{"formula": "amorphous indium zinc oxide with an atomic In:Zn ratio of 1:3", "case": "Zn atom (bonded to 4 O; 2.50 Å from the defect) at interstitial H (charge +1; as a hydroxyl; nearest metals Zn at 2.2 Å, Zn at 2.5 Å, In at 2.7 Å, In at 2.8 Å and Zn at 2.8 Å)", "xc": "HSE06 on r2SCAN geometries", "remark": "such values missed their lab check; a learned potential made the glass", "⁶⁷Zn quadrupole coupling constant (C_Q) [MHz]": 19.7}
{"formula": "amorphous gallium zinc oxide with an atomic Ga:Zn ratio of 1:2", "case": "Zn atom (neighbours O at 1.90, 1.95, 2.01 and 2.11 Å; nearest metal Zn at 3.18 Å; 3.47 Å from the defect) at interstitial H (charge +1; as a hydroxyl; nearest metals Ga at 2.5 Å, Zn at 2.5 Å, Zn at 2.8 Å, Ga at 3.0 Å and Zn at 3.3 Å)", "xc": "HSE06 on r2SCAN geometries", "remark": "such values missed their lab check; a learned potential made the glass; includes a lasting rearrangement of the glass", "⁶⁷Zn quadrupole coupling constant (C_Q) [MHz]": -22.4, "asymmetry parameter η of the electric field gradient tensor": 0.65}
{"formula": "amorphous indium zinc oxide with an atomic In:Zn ratio of 1:5", "case": "Zn atom (bonded to 5 O; 3.57 Å from the defect) at an O vacancy (charge 0; the missing O was bonded to 1 In and 3 Zn; nearest metals Zn at 1.6 Å, Zn at 2.1 Å, Zn at 2.3 Å, In at 2.6 Å and Zn at 3.3 Å)", "xc": "HSE06 on r2SCAN geometries", "remark": "such values missed their lab check; a learned potential made the glass", "⁶⁷Zn quadrupole coupling constant (C_Q) [MHz]": 8.5}
{"formula": "amorphous Ga-Zn oxide (Ga:Zn = 1:1)", "case": "Zn atom (bonded to 4 O; 3.80 Å from the defect) at an O vacancy holding one H (charge -1; as H on metal; the missing O was bonded to 1 Ga and 2 Zn; nearest metals Zn at 1.5 Å, Zn at 2.1 Å, Ga at 2.7 Å, Ga at 2.9 Å and Ga at 3.4 Å)", "xc": "HSE06 on r2SCAN geometries", "remark": "such values missed their lab check; a learned potential made the glass; metals trap two of the electrons", "⁶⁷Zn quadrupole coupling constant (C_Q) [MHz]": -18.8}